Calculated properties

β-Ga2O3 in C2/m, Mg on Ga's site next to Si on Ga's site, in its lowest form at each charge
functional: HSEsol
remark: not checked against measurements
relaxation volume in charge state 0: -1.7 Å³
dE_f/dε for biaxial strain in the (001) plane, tension positive, q = 0: 10 meV/%
strain coefficient of the formation energy for uniaxial stress along [100], tension positive, charge state q = 0: -8 meV/%

polar orthorhombic HfO2(001) thin film (space group Pca2_1) with cobalt-terminated CoSi2(001) top and bottom electrodes shorted together, 8 cation layers thick, fluorite-type CoSi2 strained to match the film, abrupt interfaces, single domain, polarization relative to cubic fluorite
functional: RPBE on r²SCAN+rVV10 geometries
remark: not checked against measurements; the electrode is strained by up to 5.6%
normal component of the electric field within the film (negative if directed against the polarisation): 8.9 MV/cm

Ti(OiPr)4 adsorbed on bare Ti(0001), 0.64 intact molecules per nm²
functional: rev-vdW-DF2
remark: partly dissociated, with a bond stretched by over 18%; at best metastable, as a reacted form is lower in r2SCAN+rVV10
shortest Ti–Ti adsorbate–surface bond: 2.40 Å

polar orthorhombic (Pca21) Hf0.25Zr0.75O2 with Y on 12.5% of the cation sites and compensating vacancies on 3.12% of the O sites, no applied stress, one quasirandom Zr21Hf7Y4O62 supercell, lowest-energy route found for polarity inversion of 32 f.u., path unconstrained
functional: r²SCAN+rVV10
remark: not checked against measurements; a more distorted form of the stress-free polar phase is lower
polarization reversal barrier: 9.5 meV per formula unit